Calculated properties

[r²SCAN0] RbLiCl2 [Cmcm]: formation enthalpy = -2.19 eV/atom
[DFT-r2SCAN] Al3 Cu1 O6 [Ia3̄]: formation enthalpy = -2.57 eV/atom
[r²SCAN+rVV10] Ge1 Pb1 Te2 [Fd3̄m]: formation enthalpy = -0.23 eV/atom
[DFT-r2SCAN] Mg1 N3 Sm1 Sr2 [C2/m]: formation enthalpy = -1.01 eV/atom
[r²SCAN+rVV10] Bi6 O12 W1 [R3̄]: formation enthalpy = -1.59 eV/atom
[DFT-r2SCAN] Ge3 Mo1 Sr3 V2 [Pmmm]: formation enthalpy = -0.27 eV/atom
[DFT-r2SCAN] C1 Os1 Re2 [P6₃mc]: formation enthalpy = -0.03 eV/atom
[r²SCAN+rVV10] HfGe4Bi5 [Pm]: formation enthalpy = -0.06 eV/atom
[DFT-r2SCAN] Cu1 Dy1 Ge3 [Cmmm]: formation enthalpy = -0.40 eV/atom
[r²SCAN+rVV10] Sb3 Te7 [C2/m]: formation enthalpy = -0.04 eV/atom
[DFT-r2SCAN] orthoferrite YbFeO₃: formation enthalpy = -2.58 eV/atom
[r²SCAN+rVV10] Ir1 O5 Ru1 [P2₁]: formation enthalpy = -0.89 eV/atom
[DFT-r2SCAN] Ba1 Ge2 Y1 [P2₁/c], spin-paired calculation: formation enthalpy = -0.79 eV/atom
[r²SCAN+U] Ni2IrO5 [P21/c]: formation enthalpy = -1.00 eV/atom
[DFT-r2SCAN] N1 O4 Ta3 [P321]: formation enthalpy = -2.47 eV/atom
[DFT-r2SCAN] Ta4V12Cr3MnB16 [I4/m]: formation enthalpy = -0.71 eV/atom
[r²SCAN+rVV10] As1 Cu1 Mo1 S1 [R3m]: formation enthalpy = -0.41 eV/atom
[DFT-r2SCAN] Ba1 La1 O5 Sb1 [P2₁/c], spin-paired calculation: formation enthalpy = -2.67 eV/atom
[DFT-r2SCAN] Ge1 Mn3 Ti2 [P6₃/mmc]: formation enthalpy = -0.29 eV/atom
[DFT-r2SCAN] Cu4 O3 Sr1 [Pmma]: formation enthalpy = -1.14 eV/atom
[DFT-r2SCAN] Ga1 O4 Sc2 [P2₁/c]: formation enthalpy = -3.20 eV/atom
[DFT-r2SCAN] Fe4 Ge1 Lu2 Si2 Sn1 [Amm2]: formation enthalpy = -0.38 eV/atom
[DFT-r2SCAN] O3 Sr1 V1 [P6₃/mmc]: formation enthalpy = -2.98 eV/atom
[DFT-r2SCAN] Ge2 Sc3 [Pmma]: formation enthalpy = -0.85 eV/atom